optB88-vdW predicts that a neutral tellurium antisite on the gallium site in GaLaTe3 in #156 (35-atom simulation cell) has a total spin moment ms of the cell of 0.957 Bohr magnetons and a largest local spin magnetic moment μ_spin of 0.322 Bohr magnetons.

rVV10 gives a neutral H interstitial in FeNbS4 in P-6m2 (24-atom cell) (remark: doubtful) a total spin moment ms of the cell of 6.12 Bohr magnetons.

GGA-PBEsol predicts that a neutral Co-on-Al antisite (site 4 of 4) in CoAl7 in P-6m2 (32-atom cell) (remark: doubtful) has a total spin moment ms of the cell of 1.143 Bohr magnetons.

DFT-LDA gives substitutional phosphorus on the oxygen site in a sheet of H2CdO2 (7.14% P substitution) a total spin moment ms of the cell of 1 Bohr magnetons and a largest local spin magnetic moment μ_spin of 0.276 Bohr magnetons.

r²SCAN predicts that Se substituting for Cl in K2O6BrCl in R3m (1 in 4) has a total spin moment ms of the cell of 1 Bohr magnetons and a largest local spin magnetic moment μ_spin of 0.173 Bohr magnetons.

PBEsol+D3(BJ) predicts that substitutional nitrogen on the oxygen site (next to 2 Al and 2 In) in AlInO3 in #155 (1-in-24 replacement) has a total spin moment ms of the cell of 1 Bohr magnetons and a largest local spin magnetic moment μ_spin of 0.666 Bohr magnetons.

GGA-PBEsol predicts that Sb substituting for Si (site 1 of 2) in GeSi2N4 in P21/m (25% Sb) (remark: doubtful: the moment doesn't fit the electron count, so bands are partly filled on this k-mesh) has a total spin moment ms of the cell of 0.858 Bohr magnetons and a largest local spin magnetic moment μ_spin of 0.136 Bohr magnetons.

PBE+D3(BJ) gives substitutional carbon on the nitrogen site (site 2 of 4) in alpha-Si3N4 (1-in-16 replacement) (remark: doubtful) a total spin moment ms of the cell of 0.500 Bohr magnetons and a largest local spin magnetic moment μ_spin of 0.117 Bohr magnetons.

r²SCAN gives a neutral lithium interstitial defect in 2H-SiC (36-atom simulation cell) (remark: doubtful) a total spin moment ms of the cell of 0.432 Bohr magnetons and a largest local spin magnetic moment μ_spin of 0.005 Bohr magnetons.

r²SCAN+D3(BJ) predicts that substitutional antimony on the cadmium site in ordered Cd0.25Zn0.75S in #156 (1-in-4 replacement) has a total spin moment ms of the cell of 1 Bohr magnetons and a largest local spin magnetic moment μ_spin of 0.205 Bohr magnetons.

r²SCAN+rVV10 gives substitutional lead on the aluminum site in AlV3 in #223 (1-in-8 replacement) a total spin moment ms of the cell of 12.58 Bohr magnetons and a largest local spin magnetic moment μ_spin of 0.587 Bohr magnetons.

DFT-LDA gives V substituting for Te in TeSO6 in R-3 (1 in 4) a total spin moment ms of the cell of 0.992 Bohr magnetons and a largest local spin magnetic moment μ_spin of 0.064 Bohr magnetons.

DFT-LDA gives substitutional boron on the silicon site in GeSiN2O in #4 (16.7% B substitution) a total spin moment ms of the cell of 0.998 Bohr magnetons and a largest local spin magnetic moment μ_spin of 0.316 Bohr magnetons.

GGA-PBEsol predicts that substitutional chlorine on the oxygen site in sinoite (Si2N2O) (1-in-6 replacement) has a total spin moment ms of the cell of 0.999 Bohr magnetons and a largest local spin magnetic moment μ_spin of 0.157 Bohr magnetons.

DFT-LDA predicts that I substituting for Se (site 1 of 2) in LiGaSe2 in Pna21 (1 in 16) has a total spin moment ms of the cell of 0.920 Bohr magnetons and a largest local spin magnetic moment μ_spin of 0.200 Bohr magnetons.

rev-vdW-DF2 predicts that Nb substituting for Mo (next to 6 Se) in WMoSe3Te in P3m1 (1 in 6) (remark: doubtful) has a total spin moment ms of the cell of 0.249 Bohr magnetons and a largest local spin magnetic moment μ_spin of 0.062 Bohr magnetons.